Calculations on tetragonal barium iron tantalate (No. 123) with TPSS (remark: not the ground state) yield a net spin moment of 0.42 μ_B/atom.

Calculations on orthorhombic CoPd2 (No. 71) (biaxially strained by +0.75% in the (001) plane) with MS-B86bl yield a net spin moment of 0.89 μ_B/atom.

Calculations on monoclinic CrTa4NbSi6 (No. 10) with MS1 yield a net spin moment of 0.22 μ_B/atom.

With LDA, we obtain for cubic Cr3Co (No. 223) (under uniaxial strain of -0.8% in the [001] direction) a net spin moment of 0.14 μ_B/atom.

Calculations on AgNiF4 (P21/c) (spins parallel) with PBEsol+U yield a net spin moment of 0.23 μ_B/atom.

Calculations on trigonal Fe2Co3Ge (No. 164) with WC yield a net spin moment of 1.64 μ_B/atom.

With TASK, we obtain for triclinic MnGe2O5 (No. 2) (remark: not the ground state) a net spin moment of 0.62 μ_B/atom.

With GGA-PBEsol, we obtain for ScCr2AlO6 (R3) (+1.6% uniaxial strain along [0001], other dimensions held) a net spin moment of 0.60 μ_B/atom.

With PBEsol+SOC, we obtain for cubic ReNiSn (No. 216) a net spin moment of 0.63 μ_B/atom.

With HSE, we obtain for orthorhombic Ru4Co2PdNi (No. 38) a net spin moment of 1.26 μ_B/atom.

With LDA, we obtain for Co2Ga2Se5 (P-3m1) (at 3 GPa) a net spin moment of 0.12 μ_B/atom.

With PBE+U, we obtain for rhombohedral RbLi6VO6 (No. 166) a net spin moment of 0.00 μ_B/atom.